## thallium yttrium selenide TlYSe<sub>2</sub> [P6<sub>3</sub>/mmc, No. 194]
r²SCAN+rVV10 results
V/N: 28.5 Å^3/atom